Within HSE, neutral Va$_\text{Mo}$ in ordered W$_{0.5}$Mo$_{0.5}$Al in P4mm (32-atom host supercell, chemical potentials taken from the elemental phases) (remark: doubtful: it includes the strain energy of another functional's geometry) is found to have a ΔE$_f$ of 3.42 eV.

Neutral Va$_\text{P}$ in BaThP$_2$O$_8$ in C2/c (48-atom host supercell, chemical potentials taken from the elemental phases) was studied in GGA-PBEsol (remark: doubtful: the cell isn't fully relaxed), where its ΔE$_f$ equals 11.95 eV.

Neutral Va$_\text{La}$ (next to 8 Si and 4 Zn) in LaZnSi in I$\bar{4}$m2 (30-atom host supercell, chemical potentials taken from the elemental phases) was studied in SOGGA (remark: doubtful: it includes the strain energy of another functional's geometry), where its ΔE$_f$ equals 4.76 eV.

Within MACE-MPA-0 (machine-learned potential), neutral Zn$_\text{Ni}$ in ScNi$_2$Zn in P4/mmm (32-atom host supercell, chemical potentials taken from the elemental phases) is found to have a ΔE$_f$ of 0.57 eV.

Neutral Bi$_\text{i}$ in PbBi$_2$Po$_4$ in R$\bar{3}$m (28-atom host supercell, chemical potentials taken from the elemental phases) was studied in PET-MAD-S 1.6 (machine-learned potential) (remark: doubtful: it includes the strain energy of another functional's geometry), where its ΔE$_f$ equals 1.01 eV.

Within HSE, a neutral Ge interstitial in Mn2Ga2Ge in P-3m1 (30-atom cell, from the pure elements) (remark: doubtful: it includes the strain energy of another functional's geometry) is found to have a ΔE$_f$ of 1.92 eV.

Within HSE, neutral Cu$_\text{i}$ in RbGaF$_3$ in P1 (30-atom host supercell, chemical potentials taken from the elemental phases) (remark: doubtful: two programs disagree under PBEsol) is found to have a ΔE$_f$ of 2.60 eV.

A neutral Rb interstitial in RbGeSbBr6 in P312 (27-atom cell, from the pure elements) was studied in GGA-PBEsol (remark: doubtful: the cell's symmetry or starting geometry may have kept it from a lower structure), where its ΔE$_f$ equals -1.00 eV.

Neutral Au$_\text{Co}$ in AuCoO$_2$ in R$\bar{3}$m (28-atom host supercell, chemical potentials taken from the elemental phases) was studied in GGA-PBEsol, where its ΔE$_f$ equals 5.04 eV.

Within GGA-PBEsol, neutral Va$_\text{La}$ in MgLa$_2$Ni$_3$Sb$_4$ in P$\bar{4}$m2 (30-atom host supercell, chemical potentials taken from the elemental phases) is found to have a ΔE$_f$ of 3.45 eV.

Within LDA, neutral As$_\text{P}$ (site 2 of 2) in ordered GaP$_{0.25}$As$_{0.75}$ in Pm (32-atom host supercell, chemical potentials taken from the elemental phases) (remark: doubtful: it includes the strain energy of another functional's geometry) is found to have a ΔE$_f$ of 0.10 eV.

A neutral tellurium antisite on the gold site in BaLaAuTe₃ in Cmcm, no. 63 (36-atom simulation cell, with respect to the elemental phases) was studied in r2SCAN+D3(BJ), where its ΔE$_f$ equals 1.57 eV.